We ran hybrid DFT (HSE06) on the (Sn_Si–F_i) defect complex in silicon (Si) (charge 0, spin 1/2, about Cs symmetry, nucleus: Si with 3 Si at 2.33 to 2.34 Å and 1 Sn at 2.51 Å, 2.51 Å from the atom with the most spin, mean of 2 alike) (remark: this charge is never the stable one; probably depends on the cell's size) and found that its net spin on the atom (in its Voronoi cell) is 0.040 electrons, its net s spin on the atom (in its PAW sphere) is 0.004 electrons, its net p spin on the atom (in its PAW sphere) is 0.009 electrons and its net d spin on the atom (in its PAW sphere) is 0.002 electrons.
When the (Si_Hf–V_O) defect complex in monoclinic hafnia (P21/c) (charge +1, spin 1/2, on the O site with 3 Hf at a mean 2.08 Å, about C1 symmetry, nucleus: Hf with 6 O at 2.02 to 2.29 Å, 3.8 Å from the atom with the most spin) is calculated with hybrid DFT (HSE06) (remark: this charge is never the stable one), the net spin on the atom (in its Voronoi cell) is 0.292 electrons, the net s spin on the atom (in its PAW sphere) is 0.007 electrons, the net p spin on the atom (in its PAW sphere) is 0.007 electrons and the net d spin on the atom (in its PAW sphere) is 0.129 electrons.
We ran r²SCAN on HSE06 geometries on the point defect W_Si in 4H-silicon carbide (P63mc) (4H polytype, charge +1, spin 1/2, on the quasi-cubic site of Si, about Cs symmetry, nucleus: Si with 4 C at 1.87 to 1.88 Å, 3.14 Å from the atom with the most spin, mean of 2 alike) and found that its net spin on the atom (in its Voronoi cell) is 0.024 electrons.
When the point defect Pt_Si in β-silicon nitride (P63/m) (charge +1, spin 1/2, about Cs symmetry, nucleus: Pt with 4 N at 1.84 to 2.00 Å, part of the defect and with the most spin) is calculated with r²SCAN on HSE06 geometries, the net spin on the atom (in its Voronoi cell) is 0.377 electrons.
When the (As_Si–B_Si) defect complex in low quartz (silicon dioxide) (charge +1, spin 1/2, about C1 symmetry, nucleus: Si with 4 O at 1.59 to 1.70 Å, 1.7 Å from the atom with the most spin) is calculated with hybrid DFT (HSE06) (remark: HSE06, which gave the structure, may spread the hole too far), the net spin on the atom (in its Voronoi cell) is -0.004 electrons, the net s spin on the atom (in its PAW sphere) is -0.002 electrons and the net p spin on the atom (in its PAW sphere) is -0.005 electrons.